DFT results

* Hf3Ti3C2N4 in P4mm: vdW-DF near-Fermi-level density of states (DOS, window half-width ≈ 0.4 eV) 0.307 states/eV per atom
* Al6N5P in P31m, Ge_P center, 1 in 6: r2SCAN+D3(BJ)-ATM ΔE_sub 3.94 eV
* BaCaZn, (110) film, about 11 Å thick, with Sr for the outermost Ba: DFT (PBEsol) vacuum work function 2.82 eV
* MgTiPtPd in F-43m, Pt_Pd^0 center, 32-atom cell: rev-vdW-DF2 near-Fermi-level density of states (DOS, window half-width ≈ 0.4 eV) 0.795 states/eV per atom
* YSc2Ti3Pt3 in Amm2: mBEEF (remark: doubtful: it includes the strain energy of another functional's geometry) formation energy -0.95 eV/atom
* Y3Zn4Ga4 in C2/m, neutral O interstitial, 33-atom cell: DFT-LDA near-Fermi-level density of states (DOS, window half-width ≈ 0.4 eV) 0.263 states/eV per atom
* K2NiF4-type potassium tetrafluorocobaltate(II) in I4/mmm, (001) slab, 6.5 Å film: DFT (r2SCAN) near-Fermi-level density of states (DOS, window half-width ≈ 0.2 eV) 0.579 states/eV per atom, spin polarisation in the vicinity of the Fermi level -100 %, maximum local spin moment 2.742 Bohr magnetons
* Na2CdSnBr6 in R3, neutral Br interstitial, 30-atom cell: hybrid DFT (HSE06) displacement d_max of the most displaced host atom 1.317 angstrom
* Co2Pt5Ni3 in C2/m: DFT (PBEsol) volume per atom 12.9 A^3/atom
* CaAg2Zn2 in I4/mmm, (100) surface, 8.2 Å film: DFT (r2SCAN) vacuum work function 3.80 eV
* silver(I) permanganate (010) in P2_1/c, 12.5 Å film: r2SCAN+rVV10 (remark: doubtful: it includes the strain energy of another functional's geometry) surface energy 0.42 J/m2
* orthorhombic gadolinium orthochromite, Cl_O center (4-fold site), 1 in 24: DFT (PBEsol) (remark: not the ground state) unit-cell edge length a 5.520 angstrom, lattice parameter b 7.688 angstrom, cell length c 5.318 angstrom, average distance from the dopant site to its 2 nearest neighbors 2.229 angstrom, change in average atomic volume 2.747 %
* Sr2CaTcO6 in I4/m: PBEsol+DMFT largest long-lived d-shell local moment in the paramagnetic state 0.716 Bohr magnetons, max. instantaneous d moment 1.749 Bohr magnetons, m*/m_band 1.618
* Au3Sn2Bi2 (110) in C2/m, 4.0 Å film: BEEF-vdW (remark: doubtful: it includes the strain energy of another functional's geometry) surface energy 0.39 J/m2
* Sr2AuIn7 in P4mm, neutral N interstitial, 30-atom cell: hybrid DFT (HSE06) near-Fermi-level density of states (DOS, window half-width ≈ 0.4 eV) 0.278 states/eV per atom
* ScTeSe4 in C2/m, sheet, 3 layers: r2SCAN+D3(BJ) (remark: doubtful: the cells may differ in a second way, such as a distortion that only some of them made, so their differences needn't come from the stated change) cleavage energy E_cl 0.44 J/m2
* SnSi4 in I-4m2: evGW0@r2SCAN calculated max. energy gap near E_F 0.556 eV, calculated HOMO-LUMO energy gap ΔE_HL 0.556 eV
* Sr2Pt3AuSi4 in P-4m2, Hg_Au center, 1 in 4: hybrid DFT (HSE06) ΔE_sub 0.74 eV
* PbCdSn2Te4 in C2/m, (010) surface, 11.1 Å film: rev-vdW-DF2 valence band maximum below the vacuum level 4.45 eV
* MgCdSi2P4 in I-4, B substituting for Si (site 1 of 2), 1 in 8: DFT (r2SCAN) unit-cell edge length a 5.682 angstrom, cell length c 10.14 angstrom, average distance from the dopant site to its 4 nearest neighbors 2.016 angstrom, change in average atomic volume -2.580 %
* SrMnIrP2 in I-4m2: DFT (PBEsol) bulk modulus K 95 GPa
* CaMgAg5 in I-4m2: DFT-LDA near-Fermi-level density of states (DOS, window half-width ≈ 0.4 eV) 0.366 states/eV per atom
* Hf4AlC3 in P63/mmc: r2SCAN-L (remark: doubtful: it includes the strain energy of another functional's geometry) formation energy -0.96 eV/atom
* MoNiB2 (001) in Pnma, 13.4 Å film: DFT (r2SCAN) vacuum work function 4.54 eV
* Pd7Pb8 in P2/m: PET-MAD-S 1.6 (machine-learned potential) elastic Debye temperature θ_D 166.7 K
* InAl2As2Sb in P3m1, Se substituting for As (site 3 of 4), 1 in 12: DFT (r2SCAN) unit-cell edge length a 4.219 angstrom, cell length c 20.89 angstrom, average distance from the dopant site to its 4 nearest neighbors 2.626 angstrom, change in average atomic volume 0.668 %
* stannite Cu2HgGeS4, P_Hg center, 1 in 4: TM (remark: doubtful: the moment doesn't fit the electron count, so bands are partly filled on this k-mesh) total spin magnetic moment of the cell 0.897 Bohr magnetons, maximum local spin moment 0.246 Bohr magnetons
* Ra2ZnBi2 in Ibam: DFT (PBEsol) lowest ω_opt(Γ) (< 0 if imaginary) 37.97 cm^-1
* MgBeHg8S4Se6 in C2: DFT (r2SCAN) crystal density 7.045 g/cc, ⟨d_NN⟩ 2.510 angstrom, unit-cell edge length a 5.958 angstrom, lattice parameter b 29.76 angstrom, cell length c 5.957 angstrom, cell angle beta (conventional cell) 90.01 °
* InAlPSb in P3m1, Sb_In^0 center, 36-atom cell, from the pure elements: PET-OMat-S (machine-learned potential) ΔE_f 1.05 eV
* La6Ge3I5 in P-1, V_I^0 center (site 1 of 3), 28-atom cell: r2SCAN+SOC near-Fermi-level density of states (DOS, window half-width ≈ 0.4 eV) 0.362 states/eV per atom
* TaV5C6 in C2/m, Vac_V^0 center (site 3 of 3), 36-atom cell: DFT (PBEsol) near-Fermi-level density of states (DOS, window half-width ≈ 0.4 eV) 0.468 states/eV per atom